Calculated properties

| Crystal | Space group | Theory | Remark | Mixing energy relative to TiTa2NbC4 and HfTa2NbC4 in the C2/m structure [meV per atom] |
|---|---|---|---|---|
| triclinic ordered Hf0.5Ti0.5Ta2NbC4 | P-1 | RPBE | doubtful: it includes the strain energy of another functional's geometry | 3.478 |